Within r2SCAN, against HSE06's band edges, Ga on Ge's site in Li2SrGeS4 [I-42m] is found to have a position of the defect's donor level below E_CBM of 2.74 eV, a dopant acceptor ionisation energy from the valence-band edge of 0.65 eV and an energy separation between the deepest defect level and the nearest band edge of 0.65 eV.
Within r2SCAN+rVV10, against HSE06's band edges, substitutional sulfur on the chlorine site (S_Cl) in HfW3Cl10 [C2/m] is found to have a position of the defect's donor level below E_CBM of 3.67 eV, an acceptor ionization energy of 1.48 eV, an energy separation between the deepest defect level and the nearest band edge of 1.48 eV, an acceptor PL peak energy of 2.08 eV and a classical capture barrier height in the configuration coordinate diagram of 2.27 eV.
Potassium at an interstitial site (K_i) in GaAlO3 [R-3] was studied in r2SCAN, against HSE06's band edges, where its position of the defect's donor level below E_CBM equals 0.75 eV and its energy separation between the deepest defect level and the nearest band edge equals 0.75 eV.
Within r2SCAN, against HSE06's band edges, hydrogen at an interstitial site (H_i) in Rb2CuI3 [Pnma] is found to have a position of the defect's donor level below E_CBM of 2.69 eV, an acceptor ionization energy of 1.94 eV and an energy separation between the deepest defect level and the nearest band edge of 1.64 eV.
Within r2SCAN, against HSE06's band edges, fluorine at an interstitial site (F_i) in TiGe2O6 [Pbcn] is found to have a position of the defect's donor level below E_CBM of 2.41 eV, an acceptor ionization energy of 1.81 eV and an energy separation between the deepest defect level and the nearest band edge of 1.81 eV.
Within r2SCAN, against HSE06's band edges, hydrogen at an interstitial site (H_i) in AgCu2TaTe2S2 [P222] is found to have a position of the defect's donor level below E_CBM of 1.23 eV, an acceptor ionization energy of 0.96 eV, an energy separation between the deepest defect level and the nearest band edge of 0.96 eV and a formation energy of interstitial H⁺ with the Fermi level at the valence band maximum of 1.35 eV.
Sodium at an interstitial site (Na_i) in silicon(IV) oxide (SiO2) [Ia-3] was studied in r2SCAN, against HSE06's band edges, where its position of the defect's donor level below E_CBM equals 1.55 eV and its energy separation between the deepest defect level and the nearest band edge equals 1.55 eV.
C on N's site in Li2NbPN4 [Pc] was studied in r2SCAN, against HSE06's band edges, where its position of the defect's donor level below E_CBM equals 2.81 eV, its acceptor ionization energy equals 1.47 eV, its energy separation between the deepest defect level and the nearest band edge equals 1.47 eV, its acceptor PL peak energy equals 1.42 eV and its classical capture barrier height in the configuration coordinate diagram equals 0.81 eV.
Within r2SCAN, against HSE06's band edges, interstitial H in Be2Si2SbAs3 [Pc] is found to have a position of the defect's donor level below E_CBM of 0.85 eV, an energy separation between the deepest defect level and the nearest band edge of 0.37 eV, an acceptor ionization energy of 0.37 eV and a formation energy of interstitial H⁺ with the Fermi level at the valence band maximum of 1.53 eV.
Substitutional tin on the indium site (Sn_In) in In2SeS2 [R-3m] was studied in a hydrogen-like model (on r2SCAN+rVV10's band mass) (remark: a hydrogen-like estimate), where its position of the defect's donor level below E_CBM equals 0.00 eV and its energy separation between the deepest defect level and the nearest band edge equals 0.00 eV.
Within r2SCAN, against HSE06's band edges, substitutional lithium on the zinc site (Li_Zn) in Rb12Zn17GeS24 [C2] is found to have a position of the defect's donor level below E_CBM of 1.37 eV, an energy separation between the deepest defect level and the nearest band edge of 1.26 eV and an acceptor ionization energy of 1.26 eV.
Hydrogen at an interstitial site (H_i) in Mg4As2Te [I-4m2] was studied in r2SCAN, against HSE06's band edges, where its position of the defect's donor level below E_CBM equals 0.76 eV, its energy separation between the deepest defect level and the nearest band edge equals 0.76 eV, its acceptor ionization energy equals 1.32 eV and its formation energy of interstitial H⁺ with the Fermi level at the valence band maximum equals 0.36 eV.
Interstitial Cu in AlSi2C2N [P63mc] was studied in r2SCAN, against HSE06's band edges, where its position of the defect's donor level below E_CBM equals 1.03 eV and its energy separation between the deepest defect level and the nearest band edge equals 1.03 eV.
Hydrogen at an interstitial site (H_i) in BTe [C2/m] was studied in r2SCAN+rVV10, against HSE06's band edges (remark: relaxed again to an a axis 8% shorter than its try's), where its position of the defect's donor level below E_CBM equals 1.19 eV, its acceptor ionization energy equals 1.19 eV, its energy separation between the deepest defect level and the nearest band edge equals 0.89 eV and its formation energy of interstitial H⁺ with the Fermi level at the valence band maximum equals 1.17 eV.
Hydrogen at an interstitial site (H_i) in monazite-type neodymium orthovanadate was studied in r2SCAN, against HSE06's band edges (remark: 4f levels left out), where its position of the defect's donor level below E_CBM equals 1.33 eV, its acceptor ionization energy equals 4.80 eV, its energy separation between the deepest defect level and the nearest band edge equals 1.33 eV and its E_f(H_i⁺) at the VBM referenced to H2(g) equals -2.32 eV.
Hydrogen at an interstitial site (H_i) in TiSi5O12 [C2] was studied in r2SCAN, against HSE06's band edges, where its position of the defect's donor level below E_CBM equals 1.95 eV, its acceptor ionization energy equals 4.98 eV, its energy separation between the deepest defect level and the nearest band edge equals 1.95 eV and its E_f(H_i⁺) at the VBM referenced to H2(g) equals -2.17 eV.
Hydrogen at an interstitial site (H_i) in Hf2O2SeS [P4mm] was studied in r2SCAN+rVV10, against HSE06's band edges, where its position of the defect's donor level below E_CBM equals 0.29 eV, its acceptor ionization energy equals 1.52 eV, its energy separation between the deepest defect level and the nearest band edge equals 0.29 eV and its formation energy of interstitial H⁺ with the Fermi level at the valence band maximum equals 1.27 eV.
Hydrogen at an interstitial site (H_i) in Be2SiC2 [P4_2/nmc] was studied in a hydrogen-like model (on r2SCAN+rVV10's band mass) (remark: a hydrogen-like estimate), where its position of the defect's donor level below E_CBM equals 0.02 eV and its energy separation between the deepest defect level and the nearest band edge equals 0.02 eV.
Hydrogen at an interstitial site (H_i) in ZnIr2S4 [Fd-3m] was studied in r2SCAN, against HSE06's band edges, where its position of the defect's donor level below E_CBM equals 1.11 eV, its acceptor ionization energy equals 1.02 eV and its energy separation between the deepest defect level and the nearest band edge equals 1.02 eV.
Ruthenium at an interstitial site (Ru_i) in Y3InO6 [R-3] was studied in r2SCAN, against HSE06's band edges, where its position of the defect's donor level below E_CBM equals 1.35 eV, its energy separation between the deepest defect level and the nearest band edge equals 1.53 eV and its acceptor ionization energy equals 3.85 eV.
Hydrogen at an interstitial site (H_i) in LaYSiO4Te [Pbcm] was studied in r2SCAN, against HSE06's band edges, where its position of the defect's donor level below E_CBM equals 1.85 eV, its acceptor ionization energy equals 1.12 eV, its energy separation between the deepest defect level and the nearest band edge equals 1.12 eV and its formation energy of interstitial H⁺ with the Fermi level at the valence band maximum equals 0.99 eV.
Within r2SCAN, against HSE06's band edges, substitutional fluorine on the oxygen site (F_O) in MgHf(BO3)2 [R-3] is found to have a position of the defect's donor level below E_CBM of 1.35 eV and an energy depth of the deepest F-related level of 1.35 eV.
Hydrogen at an interstitial site (H_i) in SrCa2SnTe4 [Fmm2] was studied in r2SCAN, against HSE06's band edges, where its position of the defect's donor level below E_CBM equals 0.82 eV, its acceptor ionization energy equals 0.59 eV, its energy separation between the deepest defect level and the nearest band edge equals 0.59 eV and its formation energy of interstitial H⁺ with the Fermi level at the valence band maximum equals 1.34 eV.
Within r2SCAN, against HSE06's band edges, interstitial H in ZnBeTe2 [I-42d] is found to have a position of the defect's donor level below E_CBM of 1.83 eV, an acceptor ionization energy of 0.97 eV, an energy separation between the deepest defect level and the nearest band edge of 0.97 eV and a formation energy of interstitial H⁺ with the Fermi level at the valence band maximum of 1.31 eV.
Interstitial H in KMg2BiTe [Pnma] was studied in r2SCAN, against HSE06's band edges (remark: relaxed again to a volume 8% larger than its try's), where its position of the defect's donor level below E_CBM equals 0.91 eV, its acceptor ionization energy equals 0.35 eV, its energy separation between the deepest defect level and the nearest band edge equals 0.35 eV and its formation energy of interstitial H⁺ with the Fermi level at the valence band maximum equals 1.15 eV.
Within r2SCAN, against HSE06's band edges, chlorine at an interstitial site (Cl_i) in Y3SbO7 [Cmcm] is found to have a position of the defect's donor level below E_CBM of 3.38 eV, an acceptor ionization energy of 1.84 eV and an energy separation between the deepest defect level and the nearest band edge of 1.84 eV.
Hydrogen at an interstitial site (H_i) in InSnBr3 [Pnma] was studied in r2SCAN, against HSE06's band edges, where its position of the defect's donor level below E_CBM equals 1.54 eV, its acceptor ionization energy equals 0.39 eV, its energy separation between the deepest defect level and the nearest band edge equals 0.39 eV and its E_f(H_i⁺) at the VBM referenced to H2(g) equals 1.01 eV.
Within r2SCAN, against HSE06's band edges, hydrogen at an interstitial site (H_i) in wurtzite-stannite CZGeS [Pmn2_1] is found to have a position of the defect's donor level below E_CBM of 0.67 eV, an acceptor ionization energy of 1.10 eV, an energy separation between the deepest defect level and the nearest band edge of 0.67 eV and a formation energy of interstitial H⁺ with the Fermi level at the valence band maximum of 1.04 eV.
Within r2SCAN+rVV10, against HSE06's band edges, hydrogen at an interstitial site (H_i) in Sc2TeI4 [C2/m] is found to have a position of the defect's donor level below E_CBM of 0.67 eV, an acceptor ionization energy of 1.24 eV, an energy separation between the deepest defect level and the nearest band edge of 0.67 eV and a formation energy of interstitial H⁺ with the Fermi level at the valence band maximum of 0.37 eV.
Within r2SCAN, against HSE06's band edges, substitutional nickel on the copper site (Ni_Cu) in K4Cu2Te2S [P-1] is found to have a position of the defect's donor level below E_CBM of 1.33 eV, an energy separation between the deepest defect level and the nearest band edge of 0.52 eV, a classical capture barrier height in the configuration coordinate diagram of 0.79 eV and an acceptor PL peak energy of 1.01 eV.
Ge on As's site in B4As3S4 [P-3] was studied in r2SCAN+rVV10, against HSE06's band edges, where its position of the defect's donor level below E_CBM equals 1.88 eV, its acceptor ionization energy equals 0.89 eV and its energy separation between the deepest defect level and the nearest band edge equals 0.89 eV.
Si on Ga's site in InGaN2 [P-4m2] was studied in a hydrogen-like model (on r2SCAN's band mass) (remark: a hydrogen-like estimate), where its position of the defect's donor level below E_CBM equals 0.01 eV and its energy separation between the deepest defect level and the nearest band edge equals 0.01 eV.